DFT results

Task: estimate the rev-vdW-DF2 result for the band of the antisymmetric Si-N stretch of N bonded to Hf and two Si (one mode per cell) at the reacting site after the step N-HfCl(NH2)2* + NH3 → N-Hf(NH2)3* + HCl (earlier: HfCl4 binds at N-H and loses Cl as HCl, then NH3 replaces the grafted group's Cl with NH2, releasing HCl (twice)) on NH₂/NH-terminated β-Si₃N₄(0001) (6.0 NH₂ nm⁻², 6.0 NH nm⁻²) (1.5 nm² surface cell) (remark: such values missed their lab check in r2SCAN+rVV10; the product may have lower forms).
Answer: harmonic wavenumber 1022 cm-1

Q: What does HSE06 on r2SCAN geometries give for a Zn atom (bonded to 4 O; 2.59 Å from the defect) at interstitial H (charge -1; as H on metal; nearest metals Ga at 1.7 Å, Zn at 1.9 Å, Zn at 2.6 Å, Ga at 3.1 Å and Ga at 3.3 Å) in amorphous phase of In-Ga-Zn-O with 1:4:1 cation stoichiometry (remark: such values missed their lab check; a learned potential made the glass; usually not the lowest form at this charge)?
A: The quadrupole coupling C_Q of ⁶⁷Zn is 20.6 MHz.

Task: estimate the HSEsol result for an Al–H defect pair (Al_Si–Hᵢ) in Si₂N₂O (disilicon dinitride oxide) (Cmc2₁) (lowest formation energy configuration for each q) (remark: the supercell may bias an open shell's anisotropy; not checked against measurements).
Answer: lowest principal value of the elastic dipole (positive if it expands the crystal) (charge +1, Fermi level at the valence band top) 0.0 eV, middle principal value of the elastic dipole (positive if it expands the crystal) (charge +1, Fermi level at the valence band top) 0.9 eV and highest principal value of the elastic dipole (positive if it expands the crystal) (charge +1, Fermi level at the valence band top) 3.7 eV

Q: What does collision-limit rate theory on ωB97M-V//ωB97X-D3(BJ) give for the gas-phase abstraction Al(N(CH3)2)3 + Br → Al(CH3NCH2)(N(CH3)2)2 + HBr (remark: no saddle was found, and the real rate may be far lower; the pair may be trapped as a complex)?
A: The log10 of an upper bound on the rate constant in cm³ molecule⁻¹ s⁻¹ (100 °C, high-pressure limit) is -9.9, the log10 of an upper bound on the rate constant in cm³ molecule⁻¹ s⁻¹ (200 °C, high-pressure limit) is -9.6, the log10 of an upper bound on the rate constant in cm³ molecule⁻¹ s⁻¹ (300 °C, high-pressure limit) is -9.5 and the log10 of an upper bound on the rate constant in cm³ molecule⁻¹ s⁻¹ (400 °C, high-pressure limit) is -9.4.

Task: estimate the r2SCAN ΔSCF on r2SCAN+rVV10 geometries result for a surface Hf atom (bonded to 5 O and N, and to As of the adsorbate; 1.3 Å below the adsorbate-free surface's top heavy atom) beside intact adsorbed AsH3 on amino-functionalized (001) facet of monoclinic-phase HfO₂, carrying 3.8 NH₂ bridges and 3.8 OH bridges per nm² (surface coverage 0.95 nm⁻²) (remark: its lab check passed, but had no case like this; the surface is metastable, as it has a lower form; its calibration, in a metal, may not carry over; less sure for a transition metal in a compound).
Answer: core-level Hf 4f7/2 binding energy (from the vacuum level of the adsorbate-free surface, calibrated to one measured line) 20.58 eV

Task: estimate the DFT-r2SCAN result for Zn on Ru's site in amorphous Ru70Ta30 (mean over sites) (remark: not checked against measurements; a learned potential made the glass; sites were chosen for an easy hop of the host's atom).
Answer: binding energy to a neighbouring Ru vacancy (positive if they attract) 0.19 eV and barrier to hop into a neighbouring Ru vacancy 0.21 eV

Task: estimate the r2SCAN on HSE06 geometries result for a La–Zn defect pair (La_Al–Zn_Al) in corundum (alumina) (charge 0, spin 1/2, about C1 symmetry, nucleus: Al with 6 O at 1.80 to 1.98 Å, 1.97 Å from the atom with the most spin).
Answer: net spin on the atom (in its Voronoi cell) -0.007 electrons

Task: estimate the HSE06+rVV10 on r2SCAN+rVV10 geometries result for single Bi atom on free-standing monolayer 1H-MoTe₂ with one Te of the top layer substituted by O (deposited from above, final relaxed position, 63 atoms in the periodic sheet).
Answer: highest filled level relative to the vacuum (on the atom's side) -5.31 eV and lowest empty level relative to the vacuum (on the atom's side) -3.89 eV

Q: What does PBEsol ΔSCF on r2SCAN+rVV10 geometries give for a Cl atom (bonded to Si of the surface) of reacted WOCl4 (split into Cl2OW (on Co and Si), Cl (on Si) and Cl (on Co and Si)) on CoSi₂(111) without adsorbates, its outer trilayer consisting of one Co plane between two Si planes (surface coverage 0.91 nm⁻²) (remark: its lab check passed, but had no case like this; other products may be lower)?
A: The core-level Cl 2p3/2 binding energy (from the Fermi level, calibrated to one measured line) is 199.07 eV.

Q: What does PBEsol ΔSCF on r2SCAN geometries give for an Al atom (bonded to 4 O at 1.78 to 1.90 Å and 1 Mo at 3.14 Å; 2.2 Å from the defect's centre; 2.4 Å into the amorphous Al2O3 from the electrode's outer plane) at an O vacancy (1.2 Å outside the electrode's outer plane) in a stack of amorphous Al₂O₃ film with Mo(110) top and bottom electrodes and 6.2 × 10¹⁴ cm⁻² of extra oxygen (remark: atoms' shifts narrowly missed their lab check; one small model of the interface; the stack has a lower, rebuilt form; the oxide's binding energies are probably too high)?
A: The core-level Al 2p binding energy (from the Fermi level, calibrated to one measured line) is 74.33 eV.

Task: estimate the r2SCAN+rVV10 on rescaled r2SCAN geometries result for Br migration by the interstitial mechanism in CoSi (P213) (on the way Br takes a site of Co and pushes that atom out) (remark: not checked against measurements; the small cell strains the interstitial, raising its energy; the small cell strains the saddle, raising its energy; an unconverged hop may be higher).
Answer: migration barrier for diffusion in three dimensions (without zero-point energy) 1.02 eV and migration barrier for diffusion in three dimensions (with zero-point energy from r2SCAN) 1.01 eV

Q: What does r2SCAN on HSE06 geometries give for Tc on Ga's site in β-Ga2O3 (C2/m) (charge +1, spin 3/2, on the Ga site with 6 O at a mean 2.00 Å, about Cs symmetry, nucleus: Ga with 4 O at 1.82 to 1.86 Å, 3.38 Å from the atom with the most spin, mean of 2 alike, the higher in isotropic coupling's size of 2 such)?
A: The quadrupole coupling eQVzz/h of ⁶⁹Ga is 16.7 MHz and the net spin on the atom (in its Voronoi cell) is 0.007 electrons.

Task: estimate the RPBE-D3(0) on r2SCAN+rVV10 geometries result for a single Si atom on free-standing monolayer h-BN with a four-atom hole (one N and its three neighbours) whose 6 edge atoms are each terminated by one H (where it comes down on the surface).
Answer: net spin moment 2 μB

Task: estimate the transition-state theory on PBEsol with r2SCAN+rVV10's prefactor result for a single Bi adatom at an A step (with a square microfacet) of Cu(111) (remark: the same calculation in r2SCAN+rVV10 missed its lab check on barriers; only a scale, as the barrier is under 3 kT).
Answer: rate per path of hopping on the terrace (25 °C) 2.1e+11 s⁻¹, rate per path of hopping on the terrace (100 °C) 2.9e+11 s⁻¹, rate per path of hopping on the terrace (250 °C) 4.2e+11 s⁻¹ and rate per path of hopping on the terrace (400 °C) 5.2e+11 s⁻¹

Q: What does r2SCAN+rVV10 give for the band of the symmetric C-H stretch of CH3 bonded to N (2 modes per cell) at the reacting site before the step O-H* + O-SiMe2(NMe2)* → (O)2SiMe2* + HNMe2 (earlier: SiMe2(NMe2)2 binds at O-H and loses NMe2 as HNMe2) on OH-terminated amorphous InGaZnO₄ (6.9 OH nm⁻²) (1.2 nm² surface cell) (remark: not checked against measurements; one small patch, and a learned potential made the glass)?
A: The infrared intensity (per cell, field normal to the surface) is 24 km/mol.

Q: What does HSE06 on r2SCAN geometries give for an O atom (bonded to 1 In, 2 Ga and 1 Zn; to 1 In, 1 Ga and 1 Zn without the defect; 3.24 Å from the defect) at interstitial H (charge -1; as a hydroxyl; nearest metals Ga at 2.5 Å, Zn at 2.5 Å, Zn at 2.6 Å, Ga at 2.7 Å and In at 2.9 Å) in amorphous phase of In-Ga-Zn-O with 1:3:2 cation stoichiometry (remark: such values missed their lab check; a learned potential made the glass; metals trap two of the electrons, and in HSE06 such forms are almost never as stable as charge +1; includes a lasting rearrangement of the glass; the sign means little, as η is near 1)?
A: The quadrupole coupling C_Q of ¹⁷O is -1.87 MHz.